## aq. HO2⁻ oxidation of SiH2(OH)-SiH2F (Si-Si bond, Si cluster model), 3 additional explicit water molecules, 1 M etchant, stepwise oxidation
LC-ωPBE-D3(BJ)/SMD//B3LYP-D4 results
remark: this method missed its lab check; the change with temperature is unreliable
lg(k/s⁻¹) per bond from Eyring theory at 80 °C and c(etchant) = 1 mol/L: 6.3

## Al3Os2 [I4/mmm], hop of a host Os atom into an adjacent Os vacancy, 3.11 Å hop along (0, -1, 0) in fractional coordinates
r2SCAN results
remark: not checked against measurements
energy barrier E_b: 3.45 eV

## alpha-Al2O3, V_O defect, minimum-energy configuration at every charge state
r2SCAN results
remark: not checked against measurements
relaxation volume for q = +2, E_F at the VBM: 4.0 Å³
trace of the relaxation volume tensor for q = +2, E_F at the CBM: 19.9 Å³
strain derivative of the defect formation energy, dE_f/dε, for biaxial tension in the (001) plane, q = +2, E_F at the VBM: 58 meV/%
dE_f/dε for uniaxial stress ∥ [100] (ε > 0 in tension, q = +2, E_F = E_VBM, min. over orientations): 10 meV/%
max ∂E_form/∂ε for [100] uniaxial stress, tension positive, maximum taken over orientations, charge state q = +2, ε_F = VBM: 26 meV/%

## amorphous mixed oxide of indium, gallium and zinc in the atomic proportions 2:3:1, In atom (neighbours O at 2.08, 2.16, 2.21, 2.21, 2.22 and 2.22 Å; nearest metal In at 3.28 Å; 2.65 Å from the defect) at interstitial H (charge +1; as a hydroxyl; nearest metals Ga at 2.4 Å, In at 2.6 Å, In at 2.9 Å, Zn at 3.0 Å and Ga at 3.1 Å)
r²SCAN ΔSCF results
remark: not checked against measurements; a learned potential made the glass; includes a lasting rearrangement of the glass; without the cell's charged background, about 0.2 eV higher per unit of positive charge
ΔE_B(In 3d) with respect to the pristine-film In average: -0.21 eV